DFT results

monoclinic Rb2CaPaSe4 (P2/m); r2SCAN+rVV10; electrons per atom (filled shells, Rb 4p): 6.0; band centre from the valence band top (filled shells, Rb 4p): -11.83 eV; electrons per atom (filled shells, Pa 6d): 2.4; electrons per atom (filled shells, Pa 5f): 1.8; band centre from the valence band top (filled shells, Pa 5f): -0.98 eV; electrons per atom (filled shells, Se 4p): 4.9
Ca2RhAl3 (R-3m); r²SCAN; electrons per atom (filled shells, Rh 4d): 8.6; band centre from the Fermi level (filled shells, Rh 4d): -2.20 eV; electrons per atom (filled shells, Al 3p): 2.6; band centre from the Fermi level (filled shells, Al 3p): -2.64 eV
Pu(SeO3)2 (P21/c); r2SCAN+U; electrons per atom (filled shells, Pu 6d): 1.4; band centre from the valence band top (filled shells, Pu 6d): -3.83 eV; electrons per atom (filled shells, Pu 5f): 4.7; band centre from the valence band top (filled shells, Pu 5f): -1.59 eV; electrons per atom (filled shells, Se 4p): 2.1; band centre from the valence band top (filled shells, Se 4p): -4.81 eV
HoPdIn (P-62m); r²SCAN; electrons per atom (filled shells, Ho 5d): 2.0; band centre from the Fermi level (filled shells, Ho 5d): -2.33 eV; electrons per atom (filled shells, Pd 4d): 9.3; band centre from the Fermi level (filled shells, Pd 4d): -3.38 eV; electrons per atom (filled shells, In 5s): 1.1; band centre from the Fermi level (filled shells, In 5s): -5.86 eV
monoclinic C4H10N10O8P2Zn3 (C2/c); r2SCAN+rVV10; electrons per atom (filled shells, O 2p): 5.1; band centre from the valence band top (filled shells, O 2p): -3.46 eV; electrons per atom (filled shells, N 2p): 3.9; band centre from the valence band top (filled shells, N 2p): -5.75 eV; electrons per atom (filled shells, H 1s): 0.5; band centre from the valence band top (filled shells, H 1s): -8.29 eV
monoclinic thallium(I) selenite (Tl2SeO3) (C2/m); r2SCAN+rVV10; electrons per atom (filled shells, O 2p): 4.8; band centre from the valence band top (filled shells, O 2p): -3.12 eV
triclinic C18H18N4NiO6 (P-1); r2SCAN+rVV10; electrons per atom (filled shells, N 2p): 3.7; band centre from the valence band top (filled shells, N 2p): -5.90 eV; electrons per atom (filled shells, H 1s): 0.6; band centre from the valence band top (filled shells, H 1s): -6.90 eV; electrons per atom (filled shells, Ni 3d): 8.3; band centre from the valence band top (filled shells, Ni 3d): -1.44 eV
NbRuRhZn (F-43m); r²SCAN; electrons per atom (filled shells, Zn 3d): 9.9; band centre from the Fermi level (filled shells, Zn 3d): -7.40 eV
orthorhombic BiZrO4 (Cmmm); r²SCAN; electrons per atom (filled shells, Bi 6s): 1.4; band centre from the Fermi level (filled shells, Bi 6s): -8.99 eV; electrons per atom (filled shells, Bi 6p): 1.1; band centre from the Fermi level (filled shells, Bi 6p): -5.35 eV; electrons per atom (filled shells, Zr 4d): 1.7; band centre from the Fermi level (filled shells, Zr 4d): -4.39 eV
Sb3SBr7 (Cm); r2SCAN+rVV10; electrons per atom (filled shells, Sb 5s): 1.9; band centre from the valence band top (filled shells, Sb 5s): -7.68 eV; electrons per atom (filled shells, Sb 5p): 2.2; electrons per atom (filled shells, S 3p): 4.5; band centre from the valence band top (filled shells, S 3p): -2.48 eV; electrons per atom (filled shells, Br 4p): 5.3
orthorhombic MoIrP (Pnma); r²SCAN; electrons per atom (filled shells, Mo 4d): 5.4; band centre from the Fermi level (filled shells, Mo 4d): -3.09 eV; electrons per atom (filled shells, Ir 5d): 7.8; band centre from the Fermi level (filled shells, Ir 5d): -4.46 eV; electrons per atom (filled shells, P 3p): 3.4; band centre from the Fermi level (filled shells, P 3p): -6.40 eV
K2MgPuSe4 (P2/m); r2SCAN+rVV10; electrons per atom (filled shells, K 3p): 6.0; band centre from the valence band top (filled shells, K 3p): -13.26 eV; electrons per atom (filled shells, Pu 6d): 2.4; electrons per atom (filled shells, Pu 5f): 5.1; band centre from the valence band top (filled shells, Pu 5f): -1.17 eV; electrons per atom (filled shells, Se 4p): 4.9
orthorhombic RbYHgTe3 (Cmcm); r2SCAN+rVV10; electrons per atom (filled shells, Rb 4p): 6.0; band centre from the valence band top (filled shells, Rb 4p): -11.37 eV; electrons per atom (filled shells, Y 4d): 1.9; electrons per atom (filled shells, Hg 5d): 9.9; band centre from the valence band top (filled shells, Hg 5d): -7.17 eV; electrons per atom (filled shells, Te 5s): 1.8
rhombohedral Cs2MnSn3O8 (R3m); r2SCAN+U; electrons per atom (filled shells, Sn 5p): 0.9; band centre from the valence band top (filled shells, Sn 5p): -5.00 eV; electrons per atom (filled shells, O 2p): 5.1; band centre from the valence band top (filled shells, O 2p): -3.56 eV
tetragonal Sr2Ni4Ga3Sn (P-4m2); r²SCAN; electrons per atom (filled shells, Sn 5s): 1.4; band centre from the Fermi level (filled shells, Sn 5s): -7.62 eV; electrons per atom (filled shells, Sn 5p): 3.0; band centre from the Fermi level (filled shells, Sn 5p): -3.05 eV
monoclinic La2Pd2Al (C2/c); r²SCAN; electrons per atom (filled shells, Al 3p): 2.1; band centre from the Fermi level (filled shells, Al 3p): -2.06 eV